First-principles data

Crystal & System & Method & Remark & Core-level Hf 4f7/2 binding-energy shift (relative to the substrate's own line) [eV] \\
\hline
HfO2(-111) (monoclinic, hydroxylated, 2.3 terminal OH nm⁻² + 2.3 bridging OH nm⁻²) & Hf atom (bonded to 4 O, and to 2 O of the surface) of intact adsorbed Hf(OiPr)4, coverage 0.57 × 10¹⁴ cm⁻² & PBEsol ΔSCF on r2SCAN+rVV10 geometries & its lab check passed, but had no case like this; less sure for a transition metal in a compound & -0.23 \\